Calculated properties

DFT (r2SCAN) gives Cu2GaAl2 [P-3m1] a ρ of 5.707 g cm⁻³, an average nearest-neighbor distance of 2.459 Å, an a of 4.092 Å, a lattice parameter c of 5.031 Å and an average of the 11 shortest interatomic distances from the Cu site of 2.617 Å. HISS gives CsYIn2Br6 [R3] an elastic-constant Debye temperature TD of 69.00 K. LDA (VWN) predicts that Co2PdAl3 [P-3m1] has a D(E) averaged from about 0.4 eV below to about 0.4 eV above EF of 0.590 states/eV per atom, a spin polarisation near the Fermi level of 0.68 % and a maximum atom-resolved spin moment of 0.357 μB. TASK predicts that CuInSiS4 [I-4, #82] (+1% isotropic strain within the (001) plane) has a calculated lowest direct bandgap of 2.339 eV. PET-OMAD-S (machine-learned potential) predicts that LaLi4Ag2 [I4/mmm, #139] (remark: without LO-TO splitting) has an ω_max(Γ) of 380 cm⁻¹. Stillinger-Weber (force field) gives Hg2Zn3Se4Te [R3m, #160] (+1% isotropic strain within the (0001) plane) (remark: without LO-TO splitting) an ω_max(Γ) of 313 cm⁻¹. optB88-vdW gives YHI2 [P63/mmc, #194] a calculated lowest direct bandgap of 3.073 eV. DFT (r2SCAN) gives MnSiAl [P42/mmc, #131] (remark: doubtful) a GH of 82.35 GPa, a polycrystalline Young's modulus (Hill) of 200.0 GPa, an elastic constant C11 of 263.9 GPa, an elastic constant C12 of -15.36 GPa, an elastic constant C13 of 55.19 GPa and an elastic constant C33 of 373.3 GPa. hybrid DFT (HSE06) gives RhCu2In [P4/mmm, #123] an elastic constant C13 of 104.7 GPa, an elastic constant C33 of 188.6 GPa, an elastic constant C44 of 75.31 GPa, a VRH Poisson's ratio of 0.311, a longitudinal sound velocity vl (polycrystalline) of 4.787 km/s and a transverse sound velocity vt of the polycrystalline aggregate of 2.505 km/s. SG4 gives SnSTe [I212121, #24] an average volume per atom of 32.6 Å³ per atom. DFT (r2SCAN) predicts that Mg2RhAu4 [I4/mmm, #139] has an average volume per atom of 18.0 Å³ per atom. DFT-PBEsol gives Sr2Si3Ge [Pmm2] an electron-phonon coupling constant λ of 0.962 and an electronic mean free path at T = 300 K of 3.956 nm. DFT-PBEsol predicts that MoSiC2 [Pmn21, #31] has a formation enthalpy of 0.32 eV/atom. hybrid DFT (HSE06) gives Al2Se3 [Cc, #9] (+1% isotropic strain within the (001) plane) a calculated lowest direct bandgap of 2.913 eV, a strain energy per atom of 0.908 meV/atom and a direction-averaged in-plane stress σip (positive for tension) of 0.555 GPa. As measured, unstrained Al2Se3 (α, monoclinic, Cc) has a band gap of 3.1 eV. DFT-PBEsol gives Y2Rh3Ge [R-3m] a resistivity ρ at 300 K of 26.0 micro-ohm cm. vdW-DF2 gives Nb6IrRh [Pm-3] (remark: doubtful: it includes the strain energy of another functional's geometry) a ΔE_mix vs. Pm-3n Nb3Rh and Pm-3n Nb3Ir of 0.391 meV/atom.